Computed values

When PtPd₂ (P3̄m1) is calculated with GGA-PBE (remark: doubtful), the D(E) averaged from about 0.4 eV below to about 0.4 eV above E_F is 1.594 states/eV per atom.
When the neutral Hᵢ defect in Cu (periodic cell with 27 atoms) is calculated with WC, the D(E) averaged from about 0.4 eV below to about 0.4 eV above E_F is 0.285 states/eV per atom.
When the Zr_Nb defect in NbSiC₂ (P3m1) (1 out of 9) is calculated with GGA-PBE, the D(E) averaged from about 0.4 eV below to about 0.4 eV above E_F is 0.426 states/eV per atom.
When the neutral V_Nb defect in NbGe₃ (Pm3̄n) (periodic cell with 32 atoms) is calculated with GGA-PBE, the D(E) averaged from about 0.4 eV below to about 0.4 eV above E_F is 0.852 states/eV per atom.
We ran GGA-PBEsol on a neutral N interstitial in Nb4C3 (R-3m) (28-atom cell) and found that its D(E) averaged from about 0.4 eV below to about 0.4 eV above E_F is 0.321 states/eV per atom.
When the O_N defect in Sc₃LaN (Pm3̄m) (doped with 25% oxygen) is calculated with GGA-PBE, the D(E) averaged from about 0.4 eV below to about 0.4 eV above E_F is 1.076 states/eV per atom.
When Ag substituting for Au in η-AuSn4 (Ccce) (25% Ag) is calculated with GGA-PBEsol, the D(E) averaged from about 0.4 eV below to about 0.4 eV above E_F is 0.407 states/eV per atom.
We ran r²SCAN on the Ge_Si defect (site 1 of 2) in PtPdSi₂ (P2₁/m) (with 6.25% germanium and -3% equibiaxial strain parallel to (010) in the ordered crystal's frame) and found that its D(E) averaged from about 0.4 eV below to about 0.4 eV above E_F is 0.214 states/eV per atom.
We ran WC on a 2D form of SnMgTiTe₄ and found that its D(E) averaged from about 0.4 eV below to about 0.4 eV above E_F is 0.521 states/eV per atom, its spin polarization near E_F is 42.49 % and its maximum spin magnetic moment on a single atom is 0.545 μ_B.
When the Nb_W defect in WMo₂ (P3̄m1) (11.1% niobium-substituted, +1.2% equibiaxial strain in (0001) ∥ cubic {111}) is calculated with GGA-PBEsol, the D(E) averaged from about 0.4 eV below to about 0.4 eV above E_F is 0.600 states/eV per atom.
We ran GGA-PBE on NbMoN2 (P3m1) and found that its D(E) averaged from about 0.4 eV below to about 0.4 eV above E_F is 0.338 states/eV per atom.
We ran GGA-PBEsol on Ti₂RuAl₃ (I4̄m2) and found that its D(E) averaged from about 0.4 eV below to about 0.4 eV above E_F is 0.544 states/eV per atom.
We ran DFT-LDA on Sn₃SiGe₄ (P4̄3m) and found that its D(E) averaged from about 0.4 eV below to about 0.4 eV above E_F is 0.082 states/eV per atom.
We ran PBE+D3(BJ) on the Sb_Mo defect in TaMoS₂Se₂ (P6̄m2) (biaxially strained by -3% in the ordered crystal's own (0001) plane, 1 out of 4) (remark: doubtful) and found that its D(E) averaged from about 0.4 eV below to about 0.4 eV above E_F is 0.583 states/eV per atom.
When the W_Zr defect in HfZrAl (Ima2) (doped with 12.5% tungsten) is calculated with GGA-PBE, the D(E) averaged from about 0.4 eV below to about 0.4 eV above E_F is 0.908 states/eV per atom.
We ran DFT-LDA on Si substituting for Sb (site 1 of 2) in Ge3Sb2Se6 (Cm) (1 in 6) and found that its D(E) averaged from about 0.4 eV below to about 0.4 eV above E_F is 0.155 states/eV per atom.
When the Zn_Ga defect in CaGaN (P4/nmm) (doped with 25% zinc) is calculated with GGA-PBEsol, the D(E) averaged from about 0.4 eV below to about 0.4 eV above E_F is 0.165 states/eV per atom.
We ran GGA-PBE on Ir₂Rh₃NiAl₆ (Pmmm) and found that its D(E) averaged from about 0.4 eV below to about 0.4 eV above E_F is 0.383 states/eV per atom.
We ran RPBE on the Mo_Pd defect in 1T-PdTe₂ (doped with 11.1% molybdenum and biaxially strained by -1% in the (0001) plane) and found that its D(E) averaged from about 0.4 eV below to about 0.4 eV above E_F is 0.504 states/eV per atom.
We ran DFT-LDA on the neutral V_Ti defect (next to 6 Te) in Ti₃Se₄Te₂ (P3̄m1) (periodic cell with 36 atoms) and found that its D(E) averaged from about 0.4 eV below to about 0.4 eV above E_F is 0.465 states/eV per atom.
We ran GGA-PBE on Ta substituting for Nb in C40 NbSi2 (P6222) (16.7% Ta) and found that its D(E) averaged from about 0.4 eV below to about 0.4 eV above E_F is 0.320 states/eV per atom.
We ran r²SCAN on the P_C defect in Ti₃C₂Si MAX phase (1 out of 16) and found that its D(E) averaged from about 0.4 eV below to about 0.4 eV above E_F is 0.320 states/eV per atom.
When Sc₂Hf₂Cu₃Ag (I4mm) is calculated with GGA-PBEsol, the D(E) averaged from about 0.4 eV below to about 0.4 eV above E_F is 1.004 states/eV per atom, the Hill shear modulus is 29.75 GPa, the isotropic Young's modulus in the Voigt–Reuss–Hill (VRH) scheme is 81.80 GPa and the E_mix (ref. ScHfCu₂ and ScHfAg₂, both P4/mmm) is 15.70 meV/atom.
When Pb₂Si₄C₃Ge₃ (Cm) is calculated with r²SCAN, the D(E) averaged from about 0.4 eV below to about 0.4 eV above E_F is 0.167 states/eV per atom.